Simulation summary

rhombohedral BaSnI (R3̄m); r2SCAN+rVV10; net spin moment: 0.00 μB per atom
cubic LaPtAs (F4̄3m); r2SCAN+D4; net spin moment: 0.00 μB per atom
hexagonal Ti₂SnB (P6₃/mmc); r2SCAN; net spin moment: 0.00 μB per atom
rhombohedral K₃LiCa₄(BO₃)₄ (R3); r2SCAN; net spin moment: 0.00 μB per atom
tetragonal Pd₅CdSe (P4/mmm); r2SCAN; net spin moment: 0.00 μB per atom
MgGaBr3 (R-3); vdW-DF3-opt2; net spin moment: 0.00 μB per atom
WAl4 (Im-3m); r2SCAN; net spin moment: 0.00 μB per atom
trigonal NaTi₂N₃ (P3̄m1); PBEsol; net spin moment: 0.00 μB per atom
CaBrCl (Pmn21); r2SCAN; net spin moment: 0.00 μB per atom
orthorhombic BaCdTi₂O₆ (Pmc2₁); r2SCAN; net spin moment: 0.00 μB per atom
tetragonal Li₃MgAu₂In₂ (P4̄m2); r2SCAN; net spin moment: 0.00 μB per atom
SrCaO2 (R-3m); HSE06; net spin moment: 0.00 μB per atom